DFT results

crystal, system, method, remark, log10 of the desorption rate constant in s⁻¹ (200 °C), log10 of the desorption rate constant in s⁻¹ (300 °C), log10 of the desorption rate constant in s⁻¹ (400 °C)
dmbd adsorbed on Ru(10-15), "dmbd: 2,3-dimethylbutadiene", detailed balance with unit sticking on r2SCAN+rVV10//rev-vdW-DF2, the same calculation in rev-vdW-DF2 missed its lab check on binding energies, -20.0, -13.4, -8.8
CO2 adsorbed on Mo(111), -, detailed balance with unit sticking on optB88-vdW//rev-vdW-DF2, the same calculation in rev-vdW-DF2 missed its lab check on binding energies, -5.2, -1.5, 1.1
Al(CH3)2Cl* on Rh(211), -, detailed balance with unit sticking on optB88-vdW//rev-vdW-DF2, "the same calculation in rev-vdW-DF2 missed its lab check on binding energies; some starts fell apart, so it may be short-lived", -8.4, -4.0, -0.9
adsorbed MoOBr3 on Si-terminated tetragonal MoSi2(112), -, detailed balance with unit sticking on rev-vdW-DF2, "this method missed its lab check on binding energies; some starts fell apart, so it may be short-lived", -19.3, -12.6, -7.9
BH2F adsorbed on Ir(211), -, detailed balance with unit sticking on optB88-vdW//rev-vdW-DF2, "the same calculation in rev-vdW-DF2 missed its lab check on binding energies; a bond is so stretched that an adsorbate may be little more than its pieces; some starts fell apart, so it may be short-lived", 3.8, 6.0, 7.5